Crystal; System; Functional; Remark; Result
t-HfO2 (112) slab in vacuum (P42/nmc, 8 cation layers); clean slab, indexed to a 3.6 × 3.6 × 5.2 Å bulk cell; r2SCAN+rVV10; "the same calculation in HSE06 missed its lab check; it may have no barrier to the lower form; only metastable; the k-mesh can miss a band edge"; "ionisation energy from the bulk band edge (face with the higher vacuum level) 6.27 eV; ionization energy from the bulk VBM at the surface with the lower vacuum level 6.25 eV"
vacuum-separated Hf0.5Zr0.5O2 (111) slab containing 5 cation planes and constructed from the nonpolar orthorhombic structure (space group Pbcn); Miller indices referred to a 4.9 × 5.7 × 5.2 Å cell, alternating Hf and Zr planes, under +1.5% biaxial strain, clean surfaces; one-shot HSE06 on r2SCAN+rVV10 orbitals and geometries; "this method missed its lab check; the k-mesh can miss a band edge"; "ionisation energy from the bulk band edge (face with the higher vacuum level) 8.43 eV; ionization energy from the bulk VBM at the surface with the lower vacuum level 8.32 eV"
vacuum-separated ZrO2 (111) slab containing 5 cation planes and constructed from the non-centrosymmetric orthorhombic structure (space group Pca2_1); top and bottom surfaces each with 5 adsorbed H2O per 46 Å² cell, polar direction c; r2SCAN+rVV10; "not checked against measurements; some molecules are loosely bound and turn easily; sensitive to the arrangement of H; the k-mesh can miss a band edge"; "ionization energy at the positive polar face 4.85 eV; IP (P⁻ surface) 6.92 eV; χ (P⁺ surface) 1.45 eV; electron affinity E_vac − E_C on the side with negative bound polarization charge 3.52 eV; calculated E_g (counting any surface states) 3.40 eV"